At the LDA + Kubo-Greenwood on PBEsol geometries level, randomly distributed Si_Co substitutional defects in orthorhombic dicobalt silicide (space group Pnma, No. 62) (18% of Co sites or 12.0 defects per 100 total sites, initial magnetic moments parallel, no phonons, isotropic average) (remark: may be somewhat high, as the method gives the perfect crystal a resistivity too; the host has few or slow carriers, so it may be off severalfold; any ferromagnetism of this host is weak, and may not be real; a cell changed shape, which a film might not allow) shows a residual resistivity of one spin channel alone (spin parallel to the starting moments) of 400 μΩ cm and a residual resistivity of one spin channel alone (spin antiparallel to the starting moments) of 400 μΩ cm.

At the PBEsol + Kubo-Greenwood level, randomly distributed Co_Si substitutional defects in cubic cobalt disilicide (space group Fm-3m, No. 225) (4% of Si sites or 2.9 defects per 100 total sites, initial magnetic moments parallel, no phonons, isotropic average) shows a residual resistivity of one spin channel alone (spin parallel to the starting moments) of 120 μΩ cm and a residual resistivity of one spin channel alone (spin antiparallel to the starting moments) of 170 μΩ cm.

According to LDA + Kubo-Greenwood on PBEsol geometries, randomly located carbon interstitial defects (C_i) in cubic cobalt monosilicide (space group P2_13, No. 198) (defect-to-lattice-site ratio 3.1:100, initial spin moments aligned parallel, no thermal displacements, directional average) (remark: not checked against measurements; unreliable and perhaps mostly an artifact, as the method gives even the perfect crystal a sizable resistivity; the host has few or slow carriers, so it may be off severalfold; the interstitials may not be on their most stable site; another site could change it twofold or more) has a residual resistivity of one spin channel alone (spin parallel to the starting moments) of 790 μΩ cm and a residual resistivity of one spin channel alone (spin antiparallel to the starting moments) of 790 μΩ cm.